Simulation summary

Formula & Case & Theory & Remark & Arrhenius activation energy of molecular desorption (400 °C) [eV] & Log10 of the rate constant of molecular desorption in s⁻¹ (250 °C) & Log10 of the rate constant of molecular desorption in s⁻¹ (400 °C) & Log10 of the rate constant of molecular desorption in s⁻¹ (550 °C) \\
\hline
bare Cu(110) slab & MoCl5 adsorbed on a full inhibitor layer of (dimethylamino)trimethylsilane (bound by SiMe3(NMe2) → SiC5H14N* + ½ H2; 1.9 per nm²), less one molecule per cell,, A = 1.08 nm² per cell & transition-state theory on rev-vdW-DF2//r2SCAN+rVV10 & not checked against measurements; the inhibitors move aside, over an unknown barrier; with estimated vibrations & 3.95 & -19.7 & -11.3 & -5.9 \\